Simulation summary

Crystal & System & Method & Remark & Nuclear quadrupole coupling constant C_Q of ²H [MHz] & ηQ \\
\hline
amorphous InGaZnO4 (a-InGaZnO4) & H atom (of a hydroxyl; nearest O at 0.970 and 2.75 Å; its O has In at 2.18 Å (which has 5 O), In at 2.23 Å (6 O), In at 2.52 Å (6 O)) at interstitial H (charge +1; as a hydroxyl; nearest metals In at 2.6 Å, In at 2.6 Å, In at 2.8 Å, Ga at 3.3 Å and In at 3.3 Å) & LAK on r²SCAN geometries & such values missed their lab check, which had only other elements; a learned potential made the glass & 0.292 & 0.07 \\